Computed values

We ran r2SCAN on Sr2Pd5Cu2Sb [P4/mbm] and found that its volume is 18 Å³/atom.